Simulation summary

crystal & space group & system & theory & result \\
\hline
Mo$_3$S$_2$SeTe$_3$ & Cm, No. 8 & two-dimensional structure, layer number N = 1 & HSE06 & calculated E$_g$ (direct) 1.779 eV \\
BrCs$_2$I$_3$Pb (010) surface & Immm, No. 71 & 9.3 Å thick & PBEsol & ionization potential 5.34 eV \\
yttrium zirconium nitride YZrN$_2$ & P4/mmm, No. 123 & - & PET-OMat-S (machine-learned potential) & shear modulus (VRH average) 138.3 GPa; Hill Young's modulus E$_H$ 334.2 GPa; c$_{11}$ 360.4 GPa; c$_{12}$ 122.2 GPa; c$_{13}$ 85.74 GPa; c$_{33}$ 410.6 GPa \\
2H-VS2 & P63/mmc & sheet, 3 layers & rev-vdW-DF2 & magnetic moment per atom 0.27 μB/atom \\